First-principles data

| Compound | Case | Functional | Remark | Energy relative to the wurtzite phase [meV per formula unit] |
|---|---|---|---|---|
| gadolinium-doped Al0.75Sc0.25N, rocksalt phase, doping level 16.7% of cation sites | fully relaxed, single Al28Sc12Gd8N48 SQS | DFT-r2SCAN | the same calculation in r2SCAN+rVV10 missed its lab check | 235.9 |